Computed values

With PBE0-D3(BJ)/SMD//B3LYP-D4, we obtain for the aqueous cleavage of the Si-O bond of Si(OH)3-OSi(OH)3 (a cluster model of SiO2) by H2O2 (keeping its O-O bond) (3 further explicit waters, etchant at 1 mol/L, associative path) (remark: this method missed its lab check) a ΔG‡ at 25 °C (maximum rise in G from the reactants or any prior minimum) of 76.8 kJ mol⁻¹ and a log10 of the per-bond transition state theory rate in s⁻¹ at 25 °C in 1 M etchant of -0.7. With r2SCAN with semicore states, we obtain for a Zn atom (bonded to 4 O at 1.95 to 2.00 Å) (the higher in coupling of 2 such) in a-InZnO (In:Zn = 1:5) (pristine, quenched model 1) (remark: such values missed their lab check; a learned potential made the glass) a ⁶⁷Zn quadrupolar coupling constant C_Q of 15.3 MHz. Calculations on Cl interstitial at the 1/2⟨111⟩ edge dislocation in molybdenum (Im$\bar{3}$m) (Burgers vector b = 1/2⟨111⟩, ξ = ⟨112⟩, glide on (110), linear defect density of 1 per 7.7 Å) with PBEsol yield a nearest-neighbor distance of Cl at the dislocation core of 2.28 Å, a Löwdin atomic charge of Cl at the dislocation core of 0.29 e, a distance of the lowest-energy site from the dislocation core centre of 1.5 Å and a Voronoi excess volume of its most favourable core site before segregation of 6.9 %. With rev-vdW-DF2//r2SCAN+rVV10, we obtain for bis(ethylcyclopentadienyl)ruthenium adsorbed on a full inhibitor layer of CF3COOH (bound by CF3COOH → C2O2F3* + ½ H2; 5.6 per nm²), less one molecule per cell, on bare TiN(100) surface (supercell area of 1.78 nm²) (remark: not checked against measurements) an adsorption energy of the intact molecule, negative when bound of -0.58 eV. With RPBE on r2SCAN geometries, we obtain for Co in solid solution in ditungsten carbide (P$\bar{3}$1m) (chemical potentials bounded by the elemental phases or spontaneous vacancy formation, competing compounds not considered) (remark: not checked against measurements) a W-rich equilibrium activation enthalpy of interstitial diffusion, with its most stable site as the zero of energy of 3.93 eV and a C-rich equilibrium activation enthalpy of interstitial diffusion, with its most stable site as the zero of energy of 3.98 eV. Calculations on interstitial hydrogen in amorphous Ga$_2$O$_3$ with r2SCAN (remark: a learned potential made the glass; the activation energy is too high, to judge by measurements) yield a σ(E$_m$) for long-range migration from the deepest site, over samples, q = +1 of 0.14 eV. With r2SCAN+rVV10 on rev-vdW-DF2 geometries, we obtain for an ordered monolayer of the alcohol C8H18O (R-OH → RO* + ½ H2, R = octyl) on adsorbate-free Co(0001) surface (remark: not checked against measurements; a small difference, which magnifies errors) an energy change per molecule added on taking the packing density from 3.81 to 4.76 per nm² (negative if energy is released) of -0.6 eV and an energy change per molecule added on taking the packing density from 4.76 to 5.44 per nm² (negative if energy is released) of -0.5 eV. With LAK on r2SCAN geometries, we obtain for a Zn atom (with a share of the trapped electrons; neighbours O at 1.90 and 1.94 Å; nearest metal Ga at 2.57 Å; 1.44 Å from the defect) at an O vacancy (charge 0; the missing O was bonded to 1 In, 1 Ga and 1 Zn; nearest metals Zn at 1.4 Å, Ga at 1.7 Å, In at 1.9 Å, Zn at 2.8 Å and Zn at 3.4 Å) in low-density amorphous InGaZnO$_4$ (5.53 g/cm³) (remark: such values missed their lab check; a learned potential made the glass) a ⁶⁷Zn quadrupolar coupling constant C_Q of 46.9 MHz and an EFG asymmetry parameter η of 0.14.